Computed values

InGaAl2O6 (R3) by DFT (LDA) -> alloy formation enthalpy from the R32 parent compounds InAlO3 and GaAlO3 2.688 meV atom⁻¹